DFT results

- SrGe2 [P6/mmm]: PBEsol D(E) averaged from about 0.2 eV below to about 0.2 eV above EF 0.427 states/eV per atom, average electron speed at the Fermi level 7.131 10⁵ m/s, intraband plasma frequency ωp (isotropic average) 5.234 eV, free-carrier plasma energy in the ab plane 5.859 eV, ħω_p,c 3.676 eV, directionally averaged resistivity–mean free path product 15.08 10⁻¹⁶ Ω m²
- B33 ZrNi [Cmcm]: r2SCAN D(E) averaged from about 0.2 eV below to about 0.2 eV above EF 0.546 states/eV per atom, average electron speed at the Fermi level 3.558 10⁵ m/s, intraband plasma frequency ωp (isotropic average) 3.714 eV, directionally averaged resistivity–mean free path product 15.86 10⁻¹⁶ Ω m²
- Cd2 S1 Se2 Sn1 [I4mm]: PBEsol (remark: doubtful) D(E) averaged from about 0.2 eV below to about 0.2 eV above EF 0.180 states/eV per atom
- A15 Mo3Si [Pm-3n]: LDA (remark: doubtful) D(E) averaged from about 0.2 eV below to about 0.2 eV above EF 0.398 states/eV per atom